Calculated properties

At the DFT (r2SCAN) level, IrPdSi (iridium palladium silicide) (Pnma, orthorhombic) shows an interband ε2 at 0.5 eV of 43, an interband ε2 at 0.75 eV of 38, an interband ε2 at 1 eV of 32, an interband ε2 at 1.25 eV of 32, an interband ε2 at 1.5 eV of 24 and an interband ε2 at 2 eV of 20.

At the r2SCAN+rVV10 level, La3ZnN (lanthanum zinc nitride) (R-3c, rhombohedral) shows a Drude plasma frequency of 1.37 eV, a square root of the mean-square Fermi velocity of 2.81 ×10⁵ m/s, a resistivity–mean free path product (ρλ) of 85.4 ×10⁻¹⁶ Ω m², a minimum plasma energy ħω_p of 1.29 eV, a largest intraband plasma frequency of 1.52 eV and a best-axis ρλ of 83.6 ×10⁻¹⁶ Ω m².